Calculated properties

Within DFT-PBEsol, randomly distributed substitutional Ru on Cu sites in Cu (space group Fm-3m, #225) (N<sub>defects</sub>/N<sub>sites</sub> = 2.9/100) is found to have a shortest distance from Ru to the nearest Ru of 2.40 Å, a shortest distance from Ru to the nearest Cu of 2.51 Å and a shortest distance from Cu to the nearest Cu of 2.45 Å.